Simulation summary

SevenNet-l3i5 (machine-learned potential) predicts that MgSm2Y (P4mm, #99) has a lowest optical phonon at the zone centre (negative if imaginary) of 53.64 cm⁻¹. SevenNet-0 (machine-learned potential) gives Ag4CuIn (P3m1, #156) a lowest optical phonon at the zone centre (negative if imaginary) of 30.32 cm⁻¹. HSE12s predicts that MoRuIrO6 (P3m1, #156) (ε_biax = -1% in the (0001) plane) has a volume of 9 Å³ per atom. DFT (PBEsol) gives Ga2B2AsPSb2 (C2, #5) a shear modulus (Hill average) of 60.26 GPa, a Young's modulus (Hill average) of 147.1 GPa, a highest zone-centre vibration of the computed cell of 640.1 cm⁻¹, an energy of mixing from GaBPSb and GaBAsSb in the I212121 structure of -3.296 meV/atom, a Poisson's ratio (Hill average) of 0.220 and a Vickers hardness (empirical estimate) of 9.099 GPa. r2SCAN+rVV10 gives TaMoSi2 (Pmm2, #25) a theoretical band gap of 0.0 eV. optB86b-vdW predicts that SrCu2O3 (Pmmn) has a density of states within about 0.4 eV of the Fermi level of 0.302 states/eV per atom. TASK gives rutile SnO2 (P42/mnm) (at 4.5 GPa) a theoretical band gap of 2.9 eV. Experimentally, SnO2 (P42/mnm) at ambient pressure has a band gap of 3.6 eV (0 K). BLYP predicts that Fe4Ga3 (I4/mmm) has a net moment of 1.2 μB per atom.